Computed values

| Formula | System | Method | Bader charge of the reacting Mo atom at the transition state [e] | Bader charge of the reacting C atom at the transition state [e] | Bader charge of the reacting H atom at the transition state [e] |
|---|---|---|---|---|---|
| bare Mo(110) | reaction Hf(NMe2)4 → C8H23HfN4* + H* (by C-H scission; Hf(NMe2)4 = tetrakis(dimethylamido)hafnium) at a full inhibitor layer of pyridine (bound by pyridine → C5H4N* + ½ H2; 4.6 per nm²), less one molecule per cell,, 1.54 nm² cell | r2SCAN+rVV10 | 0.35 | 0.58 | -0.28 |